GaAlN2 [Cm], -1.2% biaxial strain in the (001) plane | PBE | length of lattice vector a 11.51 Å | cell parameter along the b axis 3.134 Å | c 7.577 Å | volumetric mass density 4.700 g cm⁻³ | avg. NN distance r_NN 1.914 Å | shortest N nearest-neighbour distance 1.894 Å
BeCd4Zn3Te8 [Pm] | LDA | length of lattice vector a 7.526 Å | cell parameter along the b axis 4.319 Å | c 14.29 Å | volumetric mass density 5.991 g cm⁻³ | avg. NN distance r_NN 2.598 Å | interaxial angle β in the conventional cell 90.32 deg
Mo2SSe2Te [P3m1], -1.5% uniaxial strain along [0001] | PBE+D3(BJ) | length of lattice vector a 3.296 Å | c 12.60 Å | volumetric mass density 7.134 g cm⁻³ | avg. NN distance r_NN 2.518 Å | shortest S nearest-neighbour distance 2.424 Å | longest center-to-vertex distance in the S coordination polyhedron 2.424 Å
Ge2Ga2Te5 [P-3m1] | rev-vdW-DF2 | length of lattice vector a 4.125 Å | c 16.59 Å | volumetric mass density 6.267 g cm⁻³ | avg. NN distance r_NN 2.833 Å
La2OsCo3 [P63/mmc] | PBE | length of lattice vector a 5.360 Å | c 8.306 Å
CdZn5O6 [P3m1], +0.5% biaxial strain in the (0001) plane | PBE | length of lattice vector a 3.348 Å | c 16.29 Å | volumetric mass density 5.622 g cm⁻³ | avg. NN distance r_NN 2.016 Å | shortest Cd nearest-neighbour distance 2.170 Å | longest center-to-vertex distance in the Cd coordination polyhedron 2.249 Å
MgCdHgSe3 [P3m1], +1.6% biaxial strain in the (11-20) plane | r2SCAN | length of lattice vector a 4.348 Å | c 10.68 Å | volumetric mass density 5.538 g cm⁻³ | avg. NN distance r_NN 2.636 Å | shortest Cd nearest-neighbour distance 2.663 Å | longest center-to-vertex distance in the Cd coordination polyhedron 2.676 Å
Ta2Nb3As5 [C2/m], at 6 GPa | r2SCAN | length of lattice vector a 12.50 Å | cell parameter along the b axis 3.393 Å | c 9.175 Å | volumetric mass density 9.381 g cm⁻³ | avg. NN distance r_NN 2.557 Å | shortest Ta nearest-neighbour distance 2.506 Å
WTaAg2 [Imm2] | PBEsol | length of lattice vector a 3.039 Å | cell parameter along the b axis 4.869 Å | c 9.167 Å | volumetric mass density 14.21 g cm⁻³ | avg. NN distance r_NN 2.671 Å | shortest Ag nearest-neighbour distance 2.754 Å
Ti2CN [P-3m1], +1.5% uniaxial strain along [0001] | PBE | length of lattice vector a 2.982 Å | c 5.217 Å | volumetric mass density 5.030 g cm⁻³ | avg. NN distance r_NN 2.154 Å | shortest N nearest-neighbour distance 2.172 Å | longest center-to-vertex distance in the N coordination polyhedron 2.172 Å
CrNbN2 [R-3m] | PBEsol | length of lattice vector a 3.037 Å | c 14.18 Å | volumetric mass density 7.609 g cm⁻³ | avg. NN distance r_NN 2.086 Å | shortest Cr nearest-neighbour distance 2.055 Å | longest center-to-vertex distance in the Cr coordination polyhedron 2.055 Å
ScV5Si5 [C2/m] | PBE | length of lattice vector a 17.86 Å | cell parameter along the b axis 4.931 Å | c 7.607 Å | interaxial angle β in the conventional cell 115.2 deg
H3OF, 2D sheet | PBE | length of lattice vector a 4.140 Å | cell parameter along the b axis 6.754 Å | out-of-plane distance between the outermost atoms 1.790 Å
WSTe, sheet | PBE | length of lattice vector a 3.368 Å | avg. NN distance r_NN 2.539 Å | out-of-plane distance between the outermost atoms 3.394 Å
MnRuO3 [R3c] | PBE | length of lattice vector a 5.007 Å | c 14.28 Å | volumetric mass density 6.553 g cm⁻³ | avg. NN distance r_NN 1.962 Å | shortest O nearest-neighbour distance 1.942 Å | longest center-to-vertex distance in the O coordination polyhedron 2.112 Å
VSeTe, 2D sheet | PBE | length of lattice vector a 3.470 Å | cell parameter along the b axis 6.002 Å | avg. NN distance r_NN 2.574 Å | out-of-plane distance between the outermost atoms 3.534 Å | shortest V nearest-neighbour distance 2.504 Å | longest center-to-vertex distance in the V coordination polyhedron 2.718 Å